First-principles data

Calculations on the recoil ejection of HCl from the surface of hydroxylated monoclinic HfO2(001), with 7.6 bridging OH per nm², then modified (added HCl: 7.6 per nm²) (0 K, 1.06 nm² cell, one trajectory, 0.3624 eV kick of HCl as one unit along the outward surface normal, not covalently bound, Cl outermost) with r2SCAN molecular dynamics yield a greatest force pulling the HCl back of 0.21 eV/Å, a rise of the HCl at the greatest force of 0.53 Å, an angle of its flight from the normal (as the HCl comes clear) of 19 degrees, a kinetic energy of its lateral motion (as the HCl comes clear) of 0.01 eV, a kinetic energy of its rotation and vibration (as the HCl comes clear) of 0.00 eV and a kinetic energy of the slab (as the HCl comes clear) of 0.02 eV.